Calculated properties

- intermediate of the gas-phase ligand exchange Ni(EtCp)2 + AlH3 → NiH(EtCp) + AlH2(EtCp), triplet, with both the old and the new bonds: ωB97X-D3(BJ) Ni-C bond length (bond that breaks during the reaction) 2.20 Å, Mayer bond order of the Ni–C bond broken in the reaction 0.82, Al-H bond length (bond that breaks during the reaction) 1.65 Å, Mayer bond order of the Al–H bond broken in the reaction 0.59, r(Ni–H) for the bond made in the reaction 1.64 Å, Ni–H Mayer BO (bond made in the reaction) 0.41
- gaseous Ni(CO)3(N2)⁺, doublet, cation of: tricarbonyl(dinitrogen)nickel: ωB97X-D3(BJ) Ni–C distance (center to ligand) 1.977 Å, Ni–N distance (center to ligand) 2.114 Å, smallest C–Ni–C valence angle 101 deg, max. bond angle C-Ni-C 133 deg, smallest angle between Ni–C and Ni–N bonds at the same Ni atom 98 deg, maximum C–Ni–N valence angle 132 deg
- gaseous Ni(CO)2(thf), name: dicarbonyl(tetrahydrofuran)nickel: ωB97X-D3(BJ) Ni–C distance (center to ligand) 1.765 Å, Ni–O distance (center to ligand) 2.026 Å, C-Ni-C bond angle 121 deg, ∠C–Ni–O 120 deg
- the transition state of the gas-phase protolysis Ni(CH2CHCH2)Cp + HCOOH → Ni(CH2CHCH2)(HCOO) + CpH, singlet path: ωB97X-D3(BJ) breaking nickel–carbon bond distance 2.18 Å, bond order (Mayer) of the Ni–C bond undergoing cleavage 0.85, breaking hydrogen–oxygen bond distance 1.22 Å, bond order (Mayer) of the H–O bond undergoing cleavage 0.45, Ni···O separation in the nascent bond 1.94 Å, MBO(Ni···O) for the bond being formed 0.46